r2SCAN+rVV10 predicts that Mg4Fe9Cu2Cd3Al10 in Pmmm has a density of 5.50 g/cm³, an energy above competing phases of 50 meV/atom, a cohesive energy of 3.77 eV/atom and a states at Fermi level of 0.27 per eV per atom.